| Formula | Space group | Functional | Result | expt. |
|---|---|---|---|---|
| Ba6Ge25 | P4132 | DFT (PBE) | a-axis lattice constant 14.790 Å | a = 14.563 Å (298 K, XRD) |
| alpha-Al2O3 | - | DFT (r2SCAN) | a-axis lattice constant 4.755 Å; c 12.987 Å | a = 4.758, c = 12.991 Å (sapphire, 298 K) |